lithium fluoride (space group #194) | DD-r2SCANH | theoretical E<sub>g</sub>: 15.71 eV [lab value: LiF (rock-salt, Fm-3m): band gap 14.0 eV (approximate)]
CrVS4 (space group C2/m) | r²SCAN | ΔH<sub>f</sub>: -0.86 eV atom⁻¹
wurtzite MnO (space group P63mc), start: r²SCAN | DFT (r2SCAN) | starting DFT (r2SCAN) gap for G0W0: 0.64 eV
sodium sulfhydrate (space group #44) | r²SCAN | V/N: 17.5 Å3/atom
CaCu<sub>4</sub>Al<sub>8</sub> (space group #139) | r²SCAN | V/N: 15.1 Å3/atom
RbFeO2 (space group Ima2) | r2SCAN+U | net magnetization: 0.00 μB per atom
LuMg<sub>2</sub>AlTe<sub>5</sub> (space group #164) | r2SCAN+rVV10 | V/N: 29.8 Å3/atom
BaSrBiS₄ (space group Cm) | r2SCAN+rVV10 | ΔH<sub>f</sub>: -1.58 eV atom⁻¹
orthorhombic dibarium silicate | G0W0 with spin-orbit coupling | theoretical E<sub>g</sub>: 7.47 eV
Cs2HgPdI6 (space group I4/mmm) | r2SCAN+rVV10 | theoretical direct band gap: 1.07 eV
silicon(IV) oxide (space group #155) | r²SCAN | density ρ: 1.74 g/cm3 | energy above the lowest-energy combination of other phases: 63 meV/atom | cohesive energy E<sub>c</sub>: 6.41 eV atom⁻¹ [lab value: SiO2 (cristobalite): cohesive energy 1845 kJ/mol, or 6.3739 eV per atom; SiO2 (crystalline silica): density 2.66 g/cm³]
dirubidium molybdate (space group #114) | HSE | theoretical direct band gap: 6.16 eV
Tl<sub>3</sub>AsTe<sub>3</sub> (space group #160) | HSE | theoretical direct band gap: 0.73 eV
LiURuO<sub>6</sub> (space group #163) | r²SCAN | maximum on-site magnetic moment: 1.48 μB | μ_0M_s: 0.00 T | ferromagnetic stabilization energy relative to the lowest competing magnetic order: -24 meV per magnetic atom
MnPF<sub>6</sub> (space group #148) | r2SCAN+U | V/N: 14.6 Å3/atom
CaAl<sub>2</sub>Sb<sub>2</sub>O<sub>7</sub> (space group #155) | HSE | theoretical E<sub>g</sub>: 4.30 eV